crystal; system; functional; remark; energy of the heaped or upright form less the flat-lying form [eV]
4-atom Rh nucleus on F-covered α-Al2O3(0001) with an areal density of 15.3 bridging F atoms per nm²; unreacted with the surface; HSE06+D3(BJ)//r2SCAN+rVV10; the same calculation in r2SCAN+rVV10 missed its lab check; -0.48
3-atom copper cluster adsorbed on the α-cristobalite SiO2(101) surface bearing 2.4 trimethylsiloxy and 2.4 OH groups per nm²; unreacted with the surface; rev-vdW-DF2; "the same calculation in r2SCAN+rVV10 missed its lab check; may include a change of the surface itself; an atom lies within the surface; the flat form isn't level"; -0.26
4-atom Ir cluster on the TiN(111) surface terminated with a monolayer of NH substituting for the next N layer; unreacted with the surface; r2SCAN+rVV10; "this method missed its lab check; a lower flat form between the capping groups may have been missed; rests on an intact structure that is metastable against reacting with the surface; an idealized termination"; -1.05
monolayer MoS2 with an adsorbed Mo_5 cluster; unreacted with the surface; PBEsol; "the same calculation in r2SCAN+rVV10 missed its lab check; rests on an intact structure that is metastable against reacting with the surface; the flat form isn't level"; -1.69
Ni_4 adsorbed on the (2×2) O(hcp)/Ru(0001) surface at 0.25 ML O coverage; unreacted with the surface; RPBE; "the same calculation in r2SCAN+rVV10 missed its lab check; rests on an intact structure that is metastable against reacting with the surface"; 0.62
a 5-atom Sn cluster on bare Si(100), with buckled dimers (p(2×2)); unreacted with the surface; rev-vdW-DF2; "the same calculation in r2SCAN+rVV10 missed its lab check; the flat form isn't level"; 1.34